Simulation summary

Within r2SCAN meta-GGA, the (11-28) surface of Y2PdAs2 in P63mc is found to have a surface energy of 1.1 J/m2.
Within HSE06 hybrid DFT, La3AgSnS7 in P63 is found to have a calculated least direct gap of 3.12 eV, a density of 5.04 g/cm³ and an energy above competing phases of -23 meV/atom. Measurements on La3AgSnS7 (P63) find a density of 5.158 g/cm³ (hexagonal, X-ray density).
Within r2SCAN meta-GGA, In1 O3 Si1 in P1, No. 1 (spin-paired calculation) is found to have a volume of 13 Å³/atom.
Within r2SCAN meta-GGA, ordered CdTe0.2Se0.8 in I-4m2, No. 119 is found to have a bulk modulus of 49 GPa.
La2 O7 Ti2 in Cmc21, No. 36 was studied in r2SCAN meta-GGA, where its density equals 5.78 g/cm³, its energy above competing phases equals 7 meV/atom and its cohesive energy equals 7.01 eV/atom. Experiment gives La2 O7 Ti2 (monoclinic layered perovskite, P21) a density of 5.78 g/cm³ (theoretical density from unit cell).
Within r2SCAN meta-GGA, the (102) facet of Ga1 Li1 S4 Zn2 in I-42m, No. 121 (remark: on (102), next to S and Zn) is found to have a barrier to splitting gaseous H2 in r2SCAN of 0.6 eV, a barrier to splitting adsorbed H2 in r2SCAN of 0.70 eV, a transition-state energy for splitting H2 in r2SCAN of 0.60 eV and an energy of H2's fragments side by side in r2SCAN of 0.41 eV.
Within HSE06 hybrid DFT, HgZn4Se5 in I-4 is found to have a calculated band gap of 1.8 eV.
The (12-32) facet of Ba4 O6 Zr1 in R-3c, No. 167 was studied in r2SCAN meta-GGA, where its surface energy equals 0.8 J/m2.
Within r2SCAN meta-GGA, Ag1 In1 Pu1 in P-6m2, No. 187 is found to have an energy of formation of -0.3 eV/atom.
Within r2SCAN meta-GGA, the (010) surface of Cs12Hg11GeSb12Se36 in Cm is found to have a surface energy of 0.2 J/m2.
Within HSE06 hybrid DFT, La8 O32 V7 W1 in P1, No. 1 (remark: the magnetic order is undecided) is found to have a net moment of 0.0 μB/atom.
Within r2SCAN+rVV10, the (310) facet of O4 Ti1 V2 in Fd-3m, No. 227 is found to have an ionization energy of 3.6 eV.